Calculated properties

- ScRuPtSn in I-4m2, neutral Pt-on-Sn antisite, 32-atom cell, from the pure elements: PBEsol formation energy 0.8 eV